Simulation summary

compound & case & functional & remark & diffusivity activation energy (E$_{a}$) [eV] \\
\hline
additional C atom in a-W$_{2}$N & mean over cells, without zero-point energy & PBEsol on rescaled r2SCAN geometries & not checked against measurements; the glass itself settled at a site, which makes this unsure; for H in metallic glasses such barriers are mostly above the measured ones; a learned potential made the glass & 2.83 \\